Compound  System  Method  Remark  Thermochemical threshold E_th(0 K) [eV]
the gas-phase dissociative ionization e⁻ + ZrCl4(OMe2) → ZrCl3(OMe2) + Cl⁺ + 2 e⁻  -  PBE0-D3(BJ)//ωB97X-D3(BJ)  not checked against measurements  17.64
gas-phase DEA reaction Si2HCl5 + e⁻ → Si(SiCl3)Cl2⁻ + H  parent molecule: pentachlorodisilane  ωB97M-V//ωB97X-D3(BJ)  not checked against measurements  0.52